Simulation summary

Calculations on a thin film exposing the (111) face of Nb (~11 Å thick, outermost Nb replaced by W) with HSE06 yield a theoretical E_gap of 0.00 eV. With PBEsol, we obtain for the point defect Va(Sc)^{0} in YScPd in P31m, #157 (27-atom supercell, elemental reference states) an E_form of 1.64 eV. Calculations on the (10-10) surface of SrNi2Ge in R-3m (9.4 Å film) with PET-OMat-S (machine-learned potential) yield a surface energy σ of 1.27 J/m^2. Calculations on a two-dimensional crystal of FePd2O6 in P-31m, #162 (1L nanosheet) with v2-sregTM yield a magnetization M of 0.22 Bohr magnetons per atom.